Relaxed structures from a DFT study of the gas-phase addition MoOF4 + N2H4 → Mo(NH2NH)(OH)F4

They can include metastable forms and fragments. Learned potentials proposed many of the starting structures.

A free molecule (4 F, 4 H, 1 Mo, 2 N and 1 O atoms, singlet), relaxed in ωB97X-D3(BJ):
12
pbc="F F F"
Mo -0.232 0.192 -0.493
F -1.172 1.537 0.326
F 0.694 -1.395 -0.808
F 1.319 1.199 -1.016
F -1.805 -0.836 -0.595
N 0.877 0.26 1.197
H 1.764 -0.215 1.048
N -0.123 -0.629 1.508
H 0.076 -1.624 1.536
H -0.784 -0.292 2.199
O -0.65 0.631 -2.239
H 0.037 1.172 -2.662

A free molecule (4 F, 4 H, 1 Mo, 2 N and 1 O atoms, singlet), relaxed in ωB97X-D3(BJ):
12
pbc="F F F"
Mo 0.067 0.204 -0.539
F 1.661 -0.578 0.022
F -1.711 0.657 -0.608
F -0.429 -1.564 -1.076
F 0.885 1.9 -0.585
N -0.102 0.822 1.403
H 0.83 0.937 1.797
N -0.474 -0.5 1.405
H 0.154 -1.205 1.779
H -1.461 -0.656 1.579
O 0.42 0.396 -2.353
H 0.158 -0.413 -2.825
